Calculated properties

Q: What does ωB97X-D3(BJ) give for the gas-phase ligand exchange Cu(iPr-amd) + BCl3 → CuCl + BCl2N(C(CH3)(NCH(CH3)2))(CH(CH3)2) (iPr-amd: N,N'-diisopropylacetamidinate)?
A: The Cu-Cl bond length in the first product (bond formed by the reaction) is 2.08 Å, the BO_Mayer(Cu–Cl) of the new bond in product 1 is 0.94, the charge on Cu in the first product from Hirshfeld population analysis is 0.42 e, the distance between the newly bonded B and N atoms in the second product is 1.57 Å, the Mayer bond order of the new B-N bond in the second product is 1.65 and the charge on the boron centre in the second product by Hirshfeld partitioning is 0.12 e.